Computed values

Calculations on the elementary step HCHO* ⟶ HCO* + H* on a Ru(0001) surface precovered with 1,5-cyclooctadiene at 1.3 nm⁻² (1.59 nm² cell, cod: 1,5-cyclooctadiene) with r2SCAN+rVV10//rev-vdW-DF2 (remark: the same calculation in rev-vdW-DF2 missed its lab check on clean surfaces' barriers; any barrier to entering the layer is left out) yield an apparent activation energy relative to the gas-phase reactant of -1.39 eV.